First-principles data

Formula  System  Functional  Remark  Adsorption energy (negative if bound) [eV]
Ru(dmpd)2 adsorbed on Ru(0001) precovered with 7.5 NH per nm²  1.59 nm² cell, dmpd: 2,4-dimethylpentadienyl  optB88-vdW//rev-vdW-DF2  the same calculation in rev-vdW-DF2 missed its lab check on clean surfaces  -0.46